clean Ir(111), surface Ir atom (bonded to 9 Ir, and to C of the adsorbate; 0.1 Å above the adsorbate-free surface's top heavy atom; one of 2 alike) beside intact adsorbed CF2, adsorbate coverage of 0.98 per nm²
functional: r2SCAN+rVV10
d_min(Ir–Ir): 2.70 Å
maximum Ir–Ir bond length: 2.79 Å
length of the Ir-C bond to the adsorbed species: 2.06 Å